formula & space group & functional & plasma frequency [eV] & Fermi velocity v_F (rms) [×10⁵ m/s] & ρ·λ [×10⁻¹⁶ Ω m²] & lowest plasma frequency ω_p [eV] & Drude plasma energy (maximum over directions) [eV] & product of bulk resistivity and mean free path (ρ_0λ) along the optimal axis [×10⁻¹⁶ Ω m²] \\
\hline
Ge₂LiSr & Pnma, No. 62 & r²SCAN & 3.14 & 5.73 & 31.9 & 1.36 & 3.98 & 22.0 \\
AlGa₂Sc₅ & I4/mcm, No. 140 & r²SCAN & 1.88 & 1.90 & 29.3 & 1.65 & 1.99 & 26.7 \\